Simulation summary

With rev-vdW-DF2//r2SCAN+rVV10, we obtain for the etch step (*Si)SiCl3 + Cl(g) → *Si• + SiCl4(g) (Cl• breaking the last Si-Si back bond) on H-terminated Si(111) with one H per top-layer Si atom (A = 1.15 nm² per surface cell) (remark: not checked against measurements; without the halogen atom's spin-orbit coupling) a reactant adsorption energy before reaction (negative means binding) of -0.44 eV, a reaction energy ΔE = E(separated products) − E(separated reactants) of -1.50 eV and an energy of the adsorbed products relative to the separated reactants, before desorption of -1.85 eV.
Calculations on the etch step (*O)2TiF2 + HCl(g) → (*O)TiClF2 + *OH (HCl breaking the Ti-O back bond; once the site has reacted with 1 HF; Ti in place of the reacting Si atom; the site also has a dative bond to *OH) on hydroxylated (101) face of α-cristobalite (SiO2) bearing 4.9 Q³ silanols per nm² (1.63 nm² slab model) with HSE06-D3(BJ)//r2SCAN+rVV10 with a ωB97M-V cluster correction (remark: not checked against measurements) yield an E_ads of the reactant (negative if bound) of -0.30 eV and a relative energy of the product (separated reactants = 0) of 0.03 eV.